First-principles data

Crystal; System; Method; Remark; Result
Bi_4 on clean α-Al2O3(0001); lowest form found, unreacted with the surface; rev-vdW-DF2; the same calculation in r2SCAN+rVV10 missed its lab check; "Eb/n relative to isolated adatoms (positive = attractive) 1.42 eV; binding energy of one atom to the rest of the adsorbed cluster, relative to an isolated adatom (positive if bound) 2.00 eV; mean adsorption energy per atom relative to free atoms (positive = exothermic) 2.53 eV; E_frag (2 + 2 atoms, fragments adsorbed) 1.77 eV"
a 4-atom Au cluster on Ir(111); lowest form found, unreacted with the surface; DFT-PBEsol; "the same calculation in r2SCAN+rVV10 missed its lab check; a larger cell may hold a lower, longer shape"; "Eb/n relative to isolated adatoms (positive = attractive) 0.20 eV; binding energy of one atom to the rest of the adsorbed cluster, relative to an isolated adatom (positive if bound) 0.36 eV; energy per metal atom referenced to the bulk phase of the metal 0.17 eV; mean adsorption energy per atom relative to free atoms (positive = exothermic) 3.56 eV; E_frag (2 + 2 atoms, fragments adsorbed) 0.45 eV"
3-atom Co cluster on chlorinated monoclinic HfO2(-111), with 2.3 terminal Cl and 6.9 bridging Cl per nm²; lowest form found, including any reaction with the surface; rev-vdW-DF2; "the same calculation in r2SCAN+rVV10 missed its lab check; it reacts with the surface, and a lower structure may well be missing"; "Eb/n relative to isolated adatoms (positive = attractive) 0.96 eV; energy per metal atom referenced to the bulk phase of the metal 1.89 eV; mean adsorption energy per atom relative to free atoms (positive = exothermic) 3.28 eV"
4-atom Ta nucleus on a substrate-free MoS2 monolayer with one S vacancy for every 16 top S sites; lowest form found, unreacted with the surface; DFT-PBEsol; "the same calculation in r2SCAN+rVV10 missed its lab check; each separated part has a vacancy of its own; rests on an intact structure that is metastable against reacting with the surface; the flat form isn't level"; "Eb/n relative to isolated adatoms (positive = attractive) -0.09 eV; binding energy of one atom to the rest of the adsorbed cluster, relative to an isolated adatom (positive if bound) 0.52 eV; E_frag (2 + 2 atoms, fragments adsorbed) 1.11 eV"
Ni_3 cluster adsorbed on Rh(111); lowest form found, unreacted with the surface; RPBE; the same calculation in r2SCAN+rVV10 missed its lab check; "Eb/n relative to isolated adatoms (positive = attractive) 0.30 eV; binding energy of one atom to the rest of the adsorbed cluster, relative to an isolated adatom (positive if bound) 0.61 eV; energy per metal atom referenced to the bulk phase of the metal 0.64 eV; mean adsorption energy per atom relative to free atoms (positive = exothermic) 3.50 eV"
a 3-atom Nb cluster on Si(111), with one H on each top Si atom; lowest form found, including any reaction with the surface; rev-vdW-DF2; "the same calculation in r2SCAN+rVV10 missed its lab check; it reacts with the surface, and a lower structure may well be missing"; "Eb/n relative to isolated adatoms (positive = attractive) 1.83 eV; energy per metal atom referenced to the bulk phase of the metal 1.60 eV"
platinum cluster (n = 2) on a bare AlN(10-10) substrate; lowest form found, unreacted with the surface; HSE06+D3(BJ)//r²SCAN+rVV10; the same calculation in r2SCAN+rVV10 missed its lab check; "Eb/n relative to isolated adatoms (positive = attractive) 0.20 eV; binding energy of one atom to the rest of the adsorbed cluster, relative to an isolated adatom (positive if bound) 0.41 eV; mean adsorption energy per atom relative to free atoms (positive = exothermic) 4.26 eV"
Al_2/WC(0001)-W (clean surface, W-terminated); lowest form found, unreacted with the surface; r²SCAN+rVV10; this method missed its lab check; "Eb/n relative to isolated adatoms (positive = attractive) 0.50 eV; binding energy of one atom to the rest of the adsorbed cluster, relative to an isolated adatom (positive if bound) 1.01 eV; energy per metal atom referenced to the bulk phase of the metal -0.16 eV; mean adsorption energy per atom relative to free atoms (positive = exothermic) 3.90 eV"
adsorbed cobalt cluster of 3 atoms on clean distorted cubic TaN(100); lowest form found, unreacted with the surface; RPBE; "the same calculation in r2SCAN+rVV10 missed its lab check; a soft, vacancy-free slab, unlike the real crystal"; "Eb/n relative to isolated adatoms (positive = attractive) 0.48 eV; binding energy of one atom to the rest of the adsorbed cluster, relative to an isolated adatom (positive if bound) 0.79 eV; energy per metal atom referenced to the bulk phase of the metal 1.37 eV; mean adsorption energy per atom relative to free atoms (positive = exothermic) 2.99 eV"
rhodium cluster (n = 6) on a bare TiN(100) substrate; lowest form found, unreacted with the surface; DFT-PBEsol; "the same calculation in r2SCAN+rVV10 missed its lab check; a larger cell may hold a lower, longer shape"; "Eb/n relative to isolated adatoms (positive = attractive) 0.87 eV; binding energy of one atom to the rest of the adsorbed cluster, relative to an isolated adatom (positive if bound) 0.88 eV; energy per metal atom referenced to the bulk phase of the metal 1.28 eV; mean adsorption energy per atom relative to free atoms (positive = exothermic) 5.40 eV; E_frag (4 + 2 atoms, fragments adsorbed) 1.93 eV; E_frag (3 + 3 atoms, fragments adsorbed) 1.98 eV"
graphene with an adsorbed Ir_3 cluster; lowest form found, unreacted with the surface; DFT-PBEsol; the same calculation in r2SCAN+rVV10 missed its lab check; "Eb/n relative to isolated adatoms (positive = attractive) 2.26 eV; binding energy of one atom to the rest of the adsorbed cluster, relative to an isolated adatom (positive if bound) 3.28 eV; energy per metal atom referenced to the bulk phase of the metal 4.29 eV; mean adsorption energy per atom relative to free atoms (positive = exothermic) 4.08 eV"
a 4-atom Cu cluster on bare TaC(100); lowest form found, unreacted with the surface; RPBE; the same calculation in r2SCAN+rVV10 missed its lab check; "Eb/n relative to isolated adatoms (positive = attractive) 0.62 eV; binding energy of one atom to the rest of the adsorbed cluster, relative to an isolated adatom (positive if bound) 0.85 eV; energy per metal atom referenced to the bulk phase of the metal 0.66 eV; mean adsorption energy per atom relative to free atoms (positive = exothermic) 2.37 eV; E_frag (2 + 2 atoms, fragments adsorbed) 0.72 eV"
Sn_2 cluster adsorbed on Ti(0001); lowest form found, unreacted with the surface; RPBE; "the same calculation in r2SCAN+rVV10 missed its lab check; the slab's magnetism may be an artefact"; "Eb/n relative to isolated adatoms (positive = attractive) 0.04 eV; binding energy of one atom to the rest of the adsorbed cluster, relative to an isolated adatom (positive if bound) 0.08 eV; mean adsorption energy per atom relative to free atoms (positive = exothermic) 3.82 eV"
Cu_4/4H-SiC(0001) with each topmost Si atom capped by one H; lowest form found, unreacted with the surface; rev-vdW-DF2; "the same calculation in r2SCAN+rVV10 missed its lab check; rests on an intact structure that is metastable against reacting with the surface; the heaped form may be barely stable, or a saddle"; "Eb/n relative to isolated adatoms (positive = attractive) 1.30 eV; binding energy of one atom to the rest of the adsorbed cluster, relative to an isolated adatom (positive if bound) 1.87 eV; energy per metal atom referenced to the bulk phase of the metal 1.79 eV; mean adsorption energy per atom relative to free atoms (positive = exothermic) 1.81 eV; E_frag (2 + 2 atoms, fragments adsorbed) 1.30 eV"
Co_4 adsorbed on a 2D h-BN monolayer; lowest form found, unreacted with the surface; rev-vdW-DF2; "the same calculation in r2SCAN+rVV10 missed its lab check; a cluster changed between flat and heaped in this method"; "Eb/n relative to isolated adatoms (positive = attractive) 1.92 eV; binding energy of one atom to the rest of the adsorbed cluster, relative to an isolated adatom (positive if bound) 3.00 eV; energy per metal atom referenced to the bulk phase of the metal 2.68 eV; mean adsorption energy per atom relative to free atoms (positive = exothermic) 2.49 eV; E_frag (2 + 2 atoms, fragments adsorbed) 2.69 eV"
Bi_4 cluster adsorbed on W(110); lowest form found, unreacted with the surface; r²SCAN+rVV10; "this method missed its lab check; a larger cell may hold a lower, longer shape"; "Eb/n relative to isolated adatoms (positive = attractive) -0.11 eV; binding energy of one atom to the rest of the adsorbed cluster, relative to an isolated adatom (positive if bound) -0.16 eV; mean adsorption energy per atom relative to free atoms (positive = exothermic) 4.33 eV; E_frag (2 + 2 atoms, fragments adsorbed) -0.20 eV"
a 6-atom Pt cluster on Cu(100); lowest form found, unreacted with the surface; r²SCAN+rVV10; "this method missed its lab check; a larger cell may hold a lower, longer shape; rests on an intact structure that is metastable against reacting with the surface"; "Eb/n relative to isolated adatoms (positive = attractive) 0.37 eV; binding energy of one atom to the rest of the adsorbed cluster, relative to an isolated adatom (positive if bound) 0.34 eV; energy per metal atom referenced to the bulk phase of the metal 0.34 eV; mean adsorption energy per atom relative to free atoms (positive = exothermic) 5.77 eV; E_frag (4 + 2 atoms, fragments adsorbed) 0.83 eV; E_frag (3 + 3 atoms, fragments adsorbed) 0.27 eV"
a 6-atom Ag cluster on bare GaN(10-10); lowest form found, unreacted with the surface; rev-vdW-DF2; "the same calculation in r2SCAN+rVV10 missed its lab check; a larger cell may hold a lower, longer shape"; "Eb/n relative to isolated adatoms (positive = attractive) 0.67 eV; binding energy of one atom to the rest of the adsorbed cluster, relative to an isolated adatom (positive if bound) 0.69 eV; energy per metal atom referenced to the bulk phase of the metal 0.64 eV; mean adsorption energy per atom relative to free atoms (positive = exothermic) 2.13 eV; E_frag (4 + 2 atoms, fragments adsorbed) 0.57 eV; E_frag (3 + 3 atoms, fragments adsorbed) 0.84 eV"
4-atom rhodium nucleus on the surface of monolayer MoSe2; lowest form found, unreacted with the surface; DFT-PBEsol; the same calculation in r2SCAN+rVV10 missed its lab check; "Eb/n relative to isolated adatoms (positive = attractive) 0.72 eV; energy per metal atom referenced to the bulk phase of the metal 2.42 eV; mean adsorption energy per atom relative to free atoms (positive = exothermic) 4.26 eV"
4-atom Ir cluster on bare β-Mo2N(001); lowest form found, unreacted with the surface; r²SCAN+rVV10; "this method missed its lab check; rests on an intact structure that is metastable against reacting with the surface; the slab's magnetism may be an artefact"; "Eb/n relative to isolated adatoms (positive = attractive) 0.13 eV; binding energy of one atom to the rest of the adsorbed cluster, relative to an isolated adatom (positive if bound) 0.46 eV; energy per metal atom referenced to the bulk phase of the metal 1.04 eV; mean adsorption energy per atom relative to free atoms (positive = exothermic) 6.54 eV; E_frag (2 + 2 atoms, fragments adsorbed) 1.90 eV"
W_5 cluster on α-cristobalite SiO2(101) functionalized with F at 4.9 per nm²; lowest form found, unreacted with the surface; DFT-PBEsol; "the same calculation in r2SCAN+rVV10 missed its lab check; rests on an intact structure that is metastable against reacting with the surface"; "Eb/n relative to isolated adatoms (positive = attractive) 5.23 eV; energy per metal atom referenced to the bulk phase of the metal 3.83 eV; mean adsorption energy per atom relative to free atoms (positive = exothermic) 5.31 eV; E_frag (3 + 2 atoms, fragments adsorbed) 7.67 eV"
4-atom iridium nucleus on the surface of monolayer MoTe2; lowest form found, unreacted with the surface; r²SCAN+rVV10; "this method missed its lab check; rests on an intact structure that is metastable against reacting with the surface"; "Eb/n relative to isolated adatoms (positive = attractive) 1.17 eV; binding energy of one atom to the rest of the adsorbed cluster, relative to an isolated adatom (positive if bound) 2.14 eV; energy per metal atom referenced to the bulk phase of the metal 2.97 eV; mean adsorption energy per atom relative to free atoms (positive = exothermic) 4.61 eV; E_frag (2 + 2 atoms, fragments adsorbed) 3.91 eV"
iridium cluster (n = 6) on a bare NiAl(110) substrate; lowest form found, unreacted with the surface; r²SCAN+rVV10; "this method missed its lab check; a larger cell may hold a lower, longer shape; rests on an intact structure that is metastable against reacting with the surface; the program warned about an electronic state"; "Eb/n relative to isolated adatoms (positive = attractive) 0.69 eV; binding energy of one atom to the rest of the adsorbed cluster, relative to an isolated adatom (positive if bound) 1.32 eV; energy per metal atom referenced to the bulk phase of the metal 1.19 eV; mean adsorption energy per atom relative to free atoms (positive = exothermic) 6.39 eV; E_frag (4 + 2 atoms, fragments adsorbed) 1.71 eV; E_frag (3 + 3 atoms, fragments adsorbed) 1.37 eV"
tungsten cluster (n = 3) on a bare InP(110) substrate; lowest form found, including any reaction with the surface; rev-vdW-DF2; "the same calculation in r2SCAN+rVV10 missed its lab check; may include a change of the surface itself; an atom lies within the surface; it reacts with the surface, and a lower structure may well be missing"; "Eb/n relative to isolated adatoms (positive = attractive) 0.73 eV; energy per metal atom referenced to the bulk phase of the metal 1.90 eV; mean adsorption energy per atom relative to free atoms (positive = exothermic) 6.83 eV"
cluster of 3 Pt atoms on a single layer of 1T-SnS2; lowest form found, including any reaction with the surface; DFT-PBEsol; "the same calculation in r2SCAN+rVV10 missed its lab check; it reacts with the surface, and a lower structure may well be missing"; "Eb/n relative to isolated adatoms (positive = attractive) 0.63 eV; energy per metal atom referenced to the bulk phase of the metal 0.19 eV"
Al_3 cluster adsorbed on Ru(0001); lowest form found, unreacted with the surface; RPBE; the same calculation in r2SCAN+rVV10 missed its lab check; "Eb/n relative to isolated adatoms (positive = attractive) 0.16 eV; binding energy of one atom to the rest of the adsorbed cluster, relative to an isolated adatom (positive if bound) 0.48 eV; energy per metal atom referenced to the bulk phase of the metal -0.74 eV; mean adsorption energy per atom relative to free atoms (positive = exothermic) 3.90 eV"
4-atom Cu cluster on bare Si0.5Ge0.5(100), with buckled dimers (p(2×2)); lowest form found, unreacted with the surface; r²SCAN+rVV10; this method missed its lab check; "Eb/n relative to isolated adatoms (positive = attractive) 0.42 eV; energy per metal atom referenced to the bulk phase of the metal 0.64 eV; mean adsorption energy per atom relative to free atoms (positive = exothermic) 3.50 eV; E_frag (2 + 2 atoms, fragments adsorbed) 0.63 eV"
a 2-atom Mo cluster on β-Si3N4(10-10) with 4.5 NH2 and 4.5 NH per nm²; lowest form found, unreacted with the surface; r²SCAN+rVV10; "this method missed its lab check; may include a change of the surface itself; rests on an intact structure that is metastable against reacting with the surface"; "Eb/n relative to isolated adatoms (positive = attractive) 1.43 eV; binding energy of one atom to the rest of the adsorbed cluster, relative to an isolated adatom (positive if bound) 2.85 eV"
2-atom copper nucleus on the surface of monolayer WSe2; lowest form found, unreacted with the surface; DFT-PBEsol; the same calculation in r2SCAN+rVV10 missed its lab check; "Eb/n relative to isolated adatoms (positive = attractive) 0.53 eV; binding energy of one atom to the rest of the adsorbed cluster, relative to an isolated adatom (positive if bound) 1.05 eV; energy per metal atom referenced to the bulk phase of the metal 2.17 eV; mean adsorption energy per atom relative to free atoms (positive = exothermic) 1.91 eV"
Pt(111)-supported Pt3 cluster; lowest form found, unreacted with the surface; r²SCAN+rVV10; "this method missed its lab check; the program warned about an electronic state"; "Eb/n relative to isolated adatoms (positive = attractive) 0.35 eV; binding energy of one atom to the rest of the adsorbed cluster, relative to an isolated adatom (positive if bound) 0.74 eV; energy per metal atom referenced to the bulk phase of the metal 0.91 eV; mean adsorption energy per atom relative to free atoms (positive = exothermic) 5.19 eV"
Ni_4 cluster adsorbed on Co(0001); lowest form found, unreacted with the surface; RPBE; the same calculation in r2SCAN+rVV10 missed its lab check; "Eb/n relative to isolated adatoms (positive = attractive) 0.33 eV; binding energy of one atom to the rest of the adsorbed cluster, relative to an isolated adatom (positive if bound) 0.50 eV; energy per metal atom referenced to the bulk phase of the metal 0.53 eV; mean adsorption energy per atom relative to free atoms (positive = exothermic) 3.60 eV; E_frag (2 + 2 atoms, fragments adsorbed) 0.76 eV"
cobalt cluster (n = 2) on a bare TiC(100) substrate; lowest form found, unreacted with the surface; RPBE; the same calculation in r2SCAN+rVV10 missed its lab check; "Eb/n relative to isolated adatoms (positive = attractive) 0.36 eV; binding energy of one atom to the rest of the adsorbed cluster, relative to an isolated adatom (positive if bound) 0.71 eV; energy per metal atom referenced to the bulk phase of the metal 1.43 eV; mean adsorption energy per atom relative to free atoms (positive = exothermic) 2.93 eV"